crystal & system & functional & remark & QCC C_Q for In-115 [MHz] & EFG tensor asymmetry \\
\hline
amorphous InGaZnO4 of low density (5.24 g/cm³) & In atom (bonded to 6 O; 2.86 Å from the defect) at interstitial H (charge +1; as a hydroxyl; nearest metals Zn at 2.4 Å, In at 2.6 Å, In at 2.9 Å, In at 3.1 Å and Ga at 3.2 Å) & r2SCAN & such values missed their lab check, which had only other elements; a learned potential made the glass; the sign means little, as η is near 1 & -261 & 0.96 \\